Simulation summary

Task: estimate the DFT (r2SCAN) result for chernovite (yttrium orthoarsenate) (temperature: 300).
Answer: c-axis lattice thermal conductivity at 300 K from the Boltzmann transport equation with r2SCAN 17.84 W/mK and r2SCAN lattice thermal conductivity to linear CTE ratio κL/α at 300 K 3.50 MW/m